{"formula": "DyRh4B4", "sg": "P42/nmc", "xc": "DFT (r2SCAN)", "plasma frequency [eV]": 3.75, "√⟨v_F²⟩ [×10⁵ m/s]": 3.60, "ρ_0λ product [×10⁻¹⁶ Ω m²]": 13.8, "minimum plasma frequency [eV]": 3.17, "ω_p,max [eV]": 4.00, "product of resistivity and electron mean free path along the most favourable axis [×10⁻¹⁶ Ω m²]": 12.6}
{"formula": "CoIrSi", "sg": "No. 62", "xc": "DFT (r2SCAN)", "plasma frequency [eV]": 3.42, "√⟨v_F²⟩ [×10⁵ m/s]": 3.38, "ρ_0λ product [×10⁻¹⁶ Ω m²]": 16.2, "minimum plasma frequency [eV]": 3.11, "ω_p,max [eV]": 3.79, "product of resistivity and electron mean free path along the most favourable axis [×10⁻¹⁶ Ω m²]": 13.6}
{"formula": "LaNi2GaAs", "sg": "No. 129", "xc": "DFT (r2SCAN)", "plasma frequency [eV]": 4.18, "√⟨v_F²⟩ [×10⁵ m/s]": 4.58, "ρ_0λ product [×10⁻¹⁶ Ω m²]": 13.4, "minimum plasma frequency [eV]": 3.39, "ω_p,max [eV]": 4.52, "product of resistivity and electron mean free path along the most favourable axis [×10⁻¹⁶ Ω m²]": 11.5}
{"formula": "Ti5NbSn2", "sg": "No. 139", "xc": "DFT (r2SCAN)", "plasma frequency [eV]": 2.73, "√⟨v_F²⟩ [×10⁵ m/s]": 2.69, "ρ_0λ product [×10⁻¹⁶ Ω m²]": 19.0, "minimum plasma frequency [eV]": 2.50, "ω_p,max [eV]": 2.84, "product of resistivity and electron mean free path along the most favourable axis [×10⁻¹⁶ Ω m²]": 17.5}